DFT results

## AlW3 (Cmmm)
r²SCAN results
energy of formation: 0.00 eV/atom

## BiIn (I4/m)
r2SCAN+rVV10 results
energy of formation: 0.03 eV/atom

## NpIn2NaBr6 (R3)
r2SCAN+rVV10 results
energy of formation: -1.38 eV/atom

## ZnCo2Ti3 (P4/mmm)
r²SCAN results
energy of formation: -0.33 eV/atom

## CaLa2ScSe4 (P2/m)
r2SCAN+rVV10 results
energy of formation: -2.12 eV/atom

## HgFrI3 (C2/m)
r2SCAN+rVV10 results
energy of formation: -0.91 eV/atom

## Os2Ge3 (Pbcn)
r²SCAN results
energy of formation: -0.06 eV/atom

## HgAsP (P-1)
r2SCAN+rVV10 results
energy of formation: 0.10 eV/atom

## Pd2Mg2Ca (P4/mbm)
r²SCAN results
energy of formation: -0.57 eV/atom

## Co5Mn6Ge (Cmmm)
r²SCAN results
energy of formation: -0.19 eV/atom

## Ca10Sb4O3 (I4/mmm)
r²SCAN results
energy of formation: -1.83 eV/atom

## RbIn2PuBr6 (R3)
r2SCAN+U results
energy of formation: -1.49 eV/atom

## BiGaLa4N (Cmcm)
r2SCAN+rVV10 results
energy of formation: -1.02 eV/atom

## GeH4 (P212121)
r2SCAN+rVV10 results
energy of formation: 0.10 eV/atom

## PdTi5 (P4/mmm)
r²SCAN results
energy of formation: -0.17 eV/atom

## Sc3RuAl3Sn2 (P-62m)
r²SCAN results
energy of formation: -0.68 eV/atom

## Pt2NiMgO6 (Cmmm)
r2SCAN+U results
energy of formation: -1.29 eV/atom

## ZnPt2Mg (Cmmm)
r²SCAN results
energy of formation: -0.77 eV/atom

## Zr3RuCu2 (P-3m1)
r²SCAN results
energy of formation: -0.31 eV/atom

## Sc2Rh5B2P (P4/mbm)
r²SCAN results
energy of formation: -0.91 eV/atom

## SrY3(BO3)4 (R32)
r²SCAN results
energy of formation: -3.13 eV/atom

## YSrS2 (P4/mmm)
r²SCAN results
energy of formation: -2.27 eV/atom

## ZnSO4·4H2O (P21/c)
r2SCAN+rVV10 results
energy of formation: -1.27 eV/atom

## Rb2H6TeO10S (P21/c)
r²SCAN results
energy of formation: -1.40 eV/atom